First-principles data

Compound	Space group	System	Functional	Remark	Result
NbZr2CN2	Cm	Cm atomic arrangement with 56% mixed pairs	LDA	-	D(E) averaged from about 0.4 eV below to about 0.4 eV above EF 0.453 states/eV per atom
Ta2NbC3	P-6m2	-2% uniaxial strain along [0001]	PBEsol	-	D(E) averaged from about 0.4 eV below to about 0.4 eV above EF 0.410 states/eV per atom
Hf3Ti2NbN6	Amm2	-	r2SCAN	-	D(E) averaged from about 0.4 eV below to about 0.4 eV above EF 0.362 states/eV per atom
B13C2	R-3m	+1.5% biaxial strain in the (10-10) plane, other dimensions held	PBEsol	-	D(E) averaged from about 0.4 eV below to about 0.4 eV above EF 0.209 states/eV per atom
WCoP	Pnma	-	WC	-	D(E) averaged from about 0.4 eV below to about 0.4 eV above EF 0.606 states/eV per atom
VTiHf2O8	C2/m	ε_biax = -2.4% in the (001) plane, all other strains zero	PBE	doubtful	D(E) averaged from about 0.4 eV below to about 0.4 eV above EF 0.252 states/eV per atom; spin polarization near the Fermi level 98.06 %
PdMn3N	P-4m2	-	r2SCAN	-	D(E) averaged from about 0.4 eV below to about 0.4 eV above EF 0.418 states/eV per atom; largest atomic spin magnetic moment 3.663 Bohr magnetons
PdPt2Co3O6	C2/m	-	LDA	doubtful	D(E) averaged from about 0.4 eV below to about 0.4 eV above EF 0.324 states/eV per atom